{"compound": "nickel(001)/zircon-structured scandium phosphate (100) interface", "method": "r2SCAN+rVV10", "remark": "this method failed a lab check: a work of adhesion's change between two substrates", "ideal work of separation (W_sep) [J/m2]": 0.990, "work of adhesion Wad (at most 2γ_metal) [J/m2]": 0.995, "Young's contact angle [degrees]": 131}
{"compound": "WSi2 on Si(111)", "method": "r2SCAN with HSE06 band edges", "n-type Schottky barrier height [eV]": 0.588, "p-type Schottky barrier height [eV]": 0.531, "experiment": "WSi2 on Si: Schottky barrier for electrons 0.65 eV, Schottky barrier for holes 0.43 eV (p-type Si)"}
{"compound": "As2Ba3Cd2F4", "space_group": "I4/mmm", "method": "derived from HSE06 and from an estimate of the branch point (r2SCAN+rVV10)", "shifted branch point energy EBP measured from the valence band edge [eV]": -0.08}
{"compound": "P63/mmc Ti2AlC(0001) on Cm B4C(010)", "method": "r2SCAN+rVV10", "minimum interfacial distance [Å]": 2.01}
{"compound": "Fm-3m Ni(100) on Fm-3m HgF2(100)", "method": "r2SCAN+rVV10", "minimum interfacial distance [Å]": 1.93, "interface dipole potential [eV]": -2.34}
{"compound": "Pnma BiCuS2(001)/Fm-3m magnesium oxide (100) interface", "method": "r2SCAN+rVV10", "separation work [J/m2]": 0.344, "minimum interfacial distance [Å]": 2.78, "interface dipole potential [eV]": 0.265}
{"compound": "Fm-3m sodium fluoride (100)/P-3m1 MgAl2C2(10-11) interface", "method": "r2SCAN+rVV10", "separation work [J/m2]": 1.04, "minimum interfacial distance [Å]": 1.88, "interface dipole potential [eV]": -1.83}
{"compound": "Fm-3m sodium bromide (100) on top of I4/mmm Ba2ZrO4(001), coincidence cell 2", "method": "r2SCAN+rVV10 with HSE06 band edges", "valence band offset of the film with respect to the substrate [eV]": -1.66, "conduction band offset of the film with respect to the substrate [eV]": -0.935}
{"compound": "In0.4375Ga0.5625As/In0.1875Al0.8125As0.6875Sb0.3125 on In0.82Al0.18As(001)", "method": "HSE06 + spin-orbit coupling", "conduction band offset of the second layer with respect to the first layer [eV]": 0.987, "valence band offset of the first layer with respect to the second layer [eV]": 0.130, "calculated bandgap of the first layer [eV]": 0.358, "calculated bandgap of the second layer [eV]": 1.47}
{"compound": "P63mc lead iodide (0001) [4H polytype] on top of R-3m RbDyO2(0001)", "method": "r2SCAN+rVV10 with HSE06 band edges", "remark": "4f levels left out", "valence band offset of the film with respect to the substrate [eV]": -2.17, "conduction band offset of the film with respect to the substrate [eV]": -5.01}
{"compound": "Cr(110) on Al2O3(0001) (corundum structure)", "method": "r2SCAN+rVV10", "remark": "this method failed a lab check: a work of adhesion's change between two substrates", "ideal work of separation (W_sep) [J/m2]": 1.47, "work of adhesion Wad (at most 2γ_metal) [J/m2]": 1.47, "Young's contact angle [degrees]": 122, "experiment": "Cr on Al2O3: work of adhesion 2.02 J/m² (single crystal, (0001) face, liquid metal)"}
{"compound": "Fm-3m SrF2(110) on Amm2 BaTiO3(100), fit 2", "method": "r2SCAN+rVV10", "separation work [J/m2]": 1.40, "minimum interfacial distance [Å]": 1.99, "interface dipole potential [eV]": -1.16}
{"compound": "R-3 ZnPtF6(01-12)/R-3c lanthanum aluminate (10-14) interface", "method": "r2SCAN+rVV10", "separation work [J/m2]": 1.41, "minimum interfacial distance [Å]": 1.89, "interface dipole potential [eV]": 1.59}
{"compound": "Fm-3m yttrium dihydride (111)/P21/c lanthanum vanadate (010) interface", "method": "r2SCAN+rVV10", "minimum interfacial distance [Å]": 2.20, "interface dipole potential [eV]": -0.792}
{"compound": "Si4Ti5", "space_group": "Pnma", "method": "r2SCAN", "W_adh with Cu(111) (DFT, r²SCAN) [J/m2]": 2.76, "interfacial energy with Cu(111) (r2SCAN) [J/m2]": 0.72, "ratio of work of adhesion to work of cohesion for the interface with Cu(111) (DFT-r2SCAN)": 0.88}
{"compound": "R-3c lanthanum aluminate (11-20) on top of Ia-3 yttrium oxide (110)", "method": "r2SCAN+rVV10 with HSE06 band edges", "valence band offset of the film with respect to the substrate [eV]": 0.225, "conduction band offset of the film with respect to the substrate [eV]": -0.210}
{"compound": "P-6m2 LiPd(10-11) on F-43m BeS(110)", "method": "r2SCAN+rVV10", "remark": "this method failed a lab check: work of separation", "separation work [J/m2]": 1.32}
{"compound": "Pnma CaSnO3(100) on F-43m SiGe(110)", "method": "r2SCAN+rVV10", "separation work [J/m2]": 2.51, "minimum interfacial distance [Å]": 1.64, "interface dipole potential [eV]": -0.356}
{"compound": "P-3m1 tin disulfide (0001) on top of R-3m Bi2GeTe4(0001)", "method": "r2SCAN+rVV10 with HSE06 band edges", "valence band offset of the film with respect to the substrate [eV]": -1.93, "conduction band offset of the film with respect to the substrate [eV]": 0.00999}
{"compound": "Fm-3m magnesium oxide (100)/I4/mcm Ba3TiS5(001) interface", "method": "r2SCAN+rVV10", "separation work [J/m2]": 0.429, "minimum interfacial distance [Å]": 2.53, "interface dipole potential [eV]": 0.0209}
{"compound": "Im-3m cesium(111)/P63/mmc cobalt(0001) interface", "method": "r2SCAN+rVV10", "separation work [J/m2]": 1.18, "minimum interfacial distance [Å]": 3.24, "ΔΦ (film relative to the substrate) [eV]": -3.05}
{"compound": "a-Al0.7Si0.3N1.1 deposited on 4H-SiC", "method": "dielectric-dependent PBE0", "remark": "a learned potential made the glass", "calculated forbidden gap width of the dielectric [eV]": 4.21}
{"compound": "R-3m PtCoO2(0001)/F-43m zinc sulfide (111)A interface", "method": "r2SCAN+rVV10", "remark": "this method failed a lab check: work of separation", "separation work [J/m2]": 2.32}
{"compound": "BaSrO2", "space_group": "R-3m", "method": "r2SCAN", "density [g/cm^3]": 5.57, "formation energy ΔEcp relative to the most competing phases [meV atom⁻¹]": 23, "E_coh [eV/atom]": 5.21}
{"compound": "Sc2Ti5B8C3", "space_group": "P-3m1", "system": "partner: Cu(001)", "method": "r2SCAN+rVV10", "Wad on Cu(001) (r²SCAN+rVV10) [J/m2]": 4.10}
{"compound": "Be2CoHfNi2", "space_group": "Cmmm", "method": "r2SCAN", "largest site-resolved magnetic moment [μ_B]": 0.83, "saturation magnetic polarisation Js [T]": 0.00, "absolute value of the spin polarization at EF [%]": 0.00, "energy advantage of parallel spin alignment over the best alternative arrangement [meV per magnetic atom]": -13.8}
{"compound": "P-3m1 zirconium ditelluride (0001)/Fm-3m mercuric fluoride (111) interface, coincidence cell 2", "method": "r2SCAN+rVV10", "remark": "this method failed a lab check: work of separation", "separation work [J/m2]": 0.440}
{"compound": "CrB-type AlHf", "space_group": "Cmcm", "method": "r2SCAN", "cell volume per atom [A^3/atom]": 18.8}
{"compound": "β-Ga2O3/β-AlxIn1−xGaO3 (x = 0.75) heterostructure grown on β-Al0.75In0.25GaO3(−201)", "method": "a dielectric-dependent hybrid + spin-orbit coupling", "remark": "this method failed a lab check: barrier for holes", "valence band offset of the first layer with respect to the second layer [eV]": -0.0687}
{"compound": "Fm-3m NaCl(110) on Cc Cu2SiSe3(010)", "method": "r2SCAN+rVV10 with HSE06 band edges", "valence band offset of the film with respect to the substrate [eV]": -4.10, "conduction band offset of the film with respect to the substrate [eV]": 1.17}
{"compound": "Fm-3m gold(111)/P63/mmc Ti2AlN(0001) interface", "method": "r2SCAN+rVV10", "separation work [J/m2]": 4.90, "minimum interfacial distance [Å]": 2.76, "ΔΦ (film relative to the substrate) [eV]": 0.268}
{"compound": "AlBr4Te2", "space_group": "I4/mmm", "method": "derived from HSE06 and from an estimate of the branch point (r2SCAN+rVV10)", "shifted charge neutrality level (CNL) relative to the CBM [eV]": 0.40}